Computed values

Compound	Symmetry	Functional	Remark	ω_max(Γ) [cm-1]
ordered Hg₀.₅Zn₀.₅Se₀.₅Te₀.₅	P3m1	DFT (PBEsol)	without LO-TO splitting	175
Sn4BNS2	P-3m1	PET-OMat-S (machine-learned potential)	without LO-TO splitting	360